DFT results

[r2SCAN+rVV10] freestanding (001)-oriented HfO2 thin film 6 cation layers thick, cut from the ferroelectric orthorhombic Pca2_1 phase, polar c direction, ε∥ = +3% (biaxial), each 28 Å² cell carrying 1 extra OH⁻ on its positive surface and 1 extra H⁺ on its negative surface (remark: not checked against measurements): mean bond length ⟨d⟩ between OH and its 2 cation neighbours on the face with positive bound charge = 2.28 Å, mean net charge from Bader analysis of OH with 2 cation neighbours on the polarisation's positive face = -0.72 e